crystal  system  functional  remark  ⁷¹Ga C_Q [MHz]
Ga₂O₃ (amorphous)  Ga atom (bonded to 3 O and 1 H; to 4 O without the defect; 1.75 Å from the defect) at an O vacancy holding two H (charge 0; as two H on metals; the missing O was bonded to 3 Ga; nearest metals Ga at 1.8 Å, Ga at 1.9 Å, Ga at 2.0 Å, Ga at 2.8 Å and Ga at 3.2 Å)  LAK on r2SCAN geometries  such values missed their lab check; a learned potential made the glass  26.1